DFT results

## Ta$_{2}$ZnO$_{6}$ in Pbcn, face: (0 1 0)
DFT (r2SCAN) results
overpotential of oxygen evolution: 1.18 V
free energy of the step from OH to O: 2.41 eV
free energy of adsorbed OH: 1.66 eV